Calculated properties

HSE06 on r2SCAN geometries run on a-InGaZnO4 (low density, 5.53 g/cc), O atom (bonded to 1 In, 1 Ga and 1 Zn; 3.34 Å from the defect) at interstitial H (charge -1; as H on metal; nearest metals In at 1.8 Å, In at 2.1 Å, Zn at 2.9 Å, In at 3.4 Å and In at 3.5 Å) (remark: such values missed their lab check; a learned potential made the glass; usually not the lowest form at this charge) finished: ¹⁷O NMR quadrupolar coupling parameter C_Q = 5.49 MHz